DFT-HSE06 predicts that triclinic VNbCoO6 (P1, triclinic) (remark: doubtful) has a mean electron effective mass of 4.02 electron masses.

DFT-r2SCAN predicts that orthorhombic AlGaBP3 (Imm2, orthorhombic) has a mean electron effective mass of 0.35 electron masses.

r²SCAN+rVV10 gives GaPOS3 (P1) a mean electron effective mass of 0.77 electron masses.

DFT-PBEsol gives NbGaCl6 (R-3) a mean electron effective mass of 0.58 electron masses.

DFT-PBEsol predicts that tetragonal AgK2CsO2 (I4/mmm, tetragonal) has a mean electron effective mass of 0.82 electron masses.

DFT-PBEsol predicts that monoclinic Ca2Nb2O7 (calcium pyroniobate) (C2/m, monoclinic) (remark: doubtful) has a mean electron effective mass of 2.41 electron masses.

DFT (LDA) gives Ga5Al3Sb8 (Amm2) a mean electron effective mass of 0.02 electron masses.

DFT-r2SCAN gives rhombohedral ordered Cd0.75Hg0.25Se0.25Te0.75 (R3m, rhombohedral) a mean electron effective mass of 0.05 electron masses.